First-principles data

When TiFe₂K₂O₆ [C222₁] is calculated with hybrid DFT (HSE06), the calculated band-gap energy is 4.49 eV.
We ran rVV10 on diphosphorus pentasulfide [C2] and found that its magnetic moment is 0.00 Bohr magnetons per atom.